crystal, space group, method, "minimum waveguide pitch (two guides, λ = 1550 nm) [nm]"
tetragonal AgZn₂InS₄, "I4̄2m, No. 121", "MPB, on r2SCAN with the gap of HSE06", 1740